Simulation summary

uncovered (111) face of palladium, surface Pd atom (bonded to 9 Pd, and to C of the adsorbate; 0.1 Å above the adsorbate-free surface's top heavy atom) beside the adsorbed product of the step ZnEt2 → ZnEt* + Et*, adsorbate coverage of 0.95 per nm²; r2SCAN ΔSCF on r2SCAN+rVV10 geometries (remark: its lab check passed, but had no case like this; the product may have lower forms); Pd 3d5/2 BE (vs. E_F, one-point calibration to experiment) 335.99 eV; binding energy offset of the palladium 3d5/2 photoemission peak from the substrate's own peak 0.90 eV; Pd 3d5/2 initial-state shift vs. the substrate line 0.35 eV; screening component of the substrate-referenced palladium 3d5/2 binding-energy shift 0.55 eV